Compound; System; Method; Remark; net Mo GPC at 200 °C [atoms/nm²]; net Si GPC at 200 °C [atoms/nm²]
Mo5Si3-on-Mo5Si3(110) thermal ALD (Si termination, Mo(N(CH3)2)4 first, SiH3N(CH3)2 second); doses: 10 Pa for 2 s then 100 Pa for 10 s, with 5 s purges; a mean-field microkinetic model on rev-vdW-DF2 (worse than guessing on published processes); "this model missed its lab check; growth from the precursor alone may be false; the model has no sink for the precursor's carbon, so any that stays limits growth; saturation is unsure, as dense layers rebuild the surface; unlimited, CVD-like growth from an endless supply of gas, off the film's composition, with solid C favoured; the precursor alone deposits more if its residues can form a compound; not yet steady"; 0.17; 0.34